A fluorine dopant on an oxygen site (F_{O}) in CaLa2O4 (Fd-3m) (1 in 16) was studied in r²SCAN, where its total spin moment per cell equals 1 Bohr magnetons and its largest on-site spin moment equals 0.092 Bohr magnetons.
FrLiZnPo2 (I-4m2) was studied in PET-MAD-S 1.6 (machine-learned potential), where its K0 equals 21 GPa.
Within mBEEF, the AuAsTe(0 1 0) surface (Cm) (10.0 Å film) (remark: doubtful: it includes the strain energy of another functional's geometry) is found to have a surface energy per unit area of 0.7 J m-2.
Fe13Co3 (P4/mmm) was studied in PET-OMat-S (machine-learned potential), where its elastic stiffness c44 equals 110.2 GPa, its Poisson's ratio from the Hill-averaged bulk and shear moduli equals 0.261, its longitudinal sound velocity vl (polycrystalline) equals 5.792 km/s, its transverse sound velocity vt of the polycrystalline aggregate equals 3.293 km/s and its elastic Debye temperature θD equals 482.9 K.
Within HSE06, O substituting for S in a sheet of BiSF (14.3% O) is found to have a vertical height h between the lowest and highest atoms of 2.610 Å, an avg. dopant–NN distance (3 neighbors) of 2.263 Å and a per-atom area change ΔA/A0 of -1.794 %.
CuAg2InP2O8 (C2/m) was studied in r²SCAN (remark: doubtful: the cell and its end members may not have kept one structure), where its E_mix (ref. Ag3InP2O8 and Cu3InP2O8, both C2/m) equals -28.76 meV/atom.
Within rMS-RPBEl, a neutral Hf-on-Nb antisite in HfZr2NbN4 (I-4m2) (32-atom cell) is found to have a density of states N(E) averaged over approximately EF ± 0.4 eV of 0.361 states/eV per atom.
Within r²SCAN, a cobalt dopant on a palladium site (Co_{Pd}) in RhPdGa (I4mm) (1 in 9) is found to have a length of lattice vector a of 2.923 Å, a c-axis lattice parameter of 9.857 Å, an avg. dopant–NN distance (13 neighbors) of 2.787 Å and a change in cell volume per atom of -0.632 %.
The (0001) surface of Ca3Mg4 (P63/m) (5.4 Å film) was studied in HSE06 (remark: doubtful), where its density of states N(E) averaged over approximately EF ± 0.2 eV equals 1.085 states/eV per atom.
the CaPtAl(0 1 0) surface (Pbcm) (7.5 Å film) was studied in r²SCAN, where its surface energy per unit area equals 1.4 J m-2.
Within HSE06+D3(BJ), a germanium dopant on a gallium site (Ge_{Ga}) (next to 1 Ga and 3 Se) in InGa3Se2S2 (P-3m1) (1 in 18) (remark: doubtful) is found to have a computed widest band gap in the vicinity of the Fermi level of 1.001 eV and a total spin moment per cell of 1 Bohr magnetons.
A sheet of Hf2S3Se was studied in PBEsol, where its electron affinity (EA) equals 5.3 eV.
the PtAu3(1 1 0) surface (P4/mmm) (8.1 Å film) was studied in PET-OMat-S (machine-learned potential), where its surface energy per unit area equals 1.1 J m-2.
Within PET-OMat-S+D3(BJ) (machine-learned potential), In6TeS2Se3 (P3m1) is found to have an elastic stiffness c44 of 10.93 GPa and a Poisson's ratio from the Hill-averaged bulk and shear moduli of 0.275.
the TiAu2Al(1 1 0) surface (P4/mmm) (8.6 Å film) was studied in LDA (remark: doubtful: it includes the strain energy of another functional's geometry), where its surface energy per unit area equals 1.4 J m-2.
Within HSE06, the Li2CaAg2P2(10-11) surface (R-3m) (10.9 Å film) is found to have a computed Eg^dir of 0.901 eV.
Neutral platinum on the sulfur site (Pt_{S}) (site 2 of 8) in PtTiNb2S8 (P3m1) (36-atom cell) was studied in GFN1-xTB (tight binding), where its density of states N(E) averaged over approximately EF ± 0.4 eV equals 0.810 states/eV per atom.
Within r2SCAN+rVV10, a sheet of Tl4ZrSe4 (C2/m) (2 layers) is found to have an electron affinity (EA) of 3.3 eV.
Zn substituting for Au in HfAu2Al (Fm-3m) (1 in 16) was studied in r²SCAN, where its density of states N(E) averaged over approximately EF ± 0.4 eV equals 0.290 states/eV per atom.
Cu2BiO4 (I41/a) was studied in HSE06, where its computed energy band gap equals 0.0 eV.
Within rev-vdW-DF2, a 2D sheet of ZrSe3 (P21/m) (1 layer) is found to have an electron affinity (EA) of 5.1 eV.
Within EV93, Sn2BiSbSe6 (R3) (remark: doubtful: the gap is so narrow that the bands may be inverted) is found to have a conduction-band effective mass of 0.11 mₑ.
Within v2-sregTM, Mn substituting for Ti in TiTaAlC (P-6m2) (1 in 8) is found to have a density of states N(E) averaged over approximately EF ± 0.4 eV of 0.362 states/eV per atom, a spin polarisation of the electronic states near the Fermi level of 2.86 %, a total spin moment per cell of 2.155 Bohr magnetons and a largest on-site spin moment of 2.492 Bohr magnetons.
An oxygen dopant on a carbon site (O_{C}) in Y2MnAuC (P4/mmm) (1 in 6) was studied in r²SCAN, where its density of states N(E) averaged over approximately EF ± 0.4 eV equals 0.442 states/eV per atom and its total spin moment per cell equals 0.001 Bohr magnetons.
A (010) surface slab of Mn2Rh3Ge (about 13 Å thick (on the ordered crystal's own axes), with Fe for the outermost Mn) was studied in PBEsol, where its total magnetic moment per atom equals 1.4 μB per atom.
Neutral selenium on the tellurium site (Se_{Te}) (site 1 of 2) in W2MoSe2Te4 (P-6m2) (36-atom cell) was studied in HSE06, where its computed widest band gap in the vicinity of the Fermi level equals 0.421 eV and its computed energy gap between occupied and unoccupied states equals 0.421 eV.
Within SG4, a neutral tin monovacancy (V_{Sn}) (site 5 of 6) in Sn6GeSi5 (P3m1) (36-atom cell, from the pure elements) (remark: doubtful: it includes the strain energy of another functional's geometry) is found to have an energy of formation of 3.2 eV.
As measured, bulk RuP4 (r, CdP4 type, P21/c) has a band gap of 0.38 eV (powder, 300 to 500 K, thermal gap, twice the resistivity activation energy, resistivity vs temperature). Within GW (G0W0@r2SCAN), the alpha-RuP4(0 1 0) surface (9.3 Å film) is found to have a computed energy band gap of 0.9 eV.
Within HSE06, Ca2SnS4 (Pbam) is found to have a computed Eg^dir of 1.856 eV.
the ZrTaAg(1 0 0) surface (P4/nmm) (6.8 Å film) was studied in TASK, where its E_vac − EF equals 3.1 eV.
Within SG4, Pd3Se4 (C2/m) is found to have a density of states N(E) averaged over approximately EF ± 0.4 eV of 0.481 states/eV per atom.
Within r²SCAN, a sulfur dopant on a nitrogen site (S_{N}) (site 1 of 4) in InAl2N2As (Cm) (1 in 12) (remark: doubtful) is found to have an energy of substitution of -0.2 eV.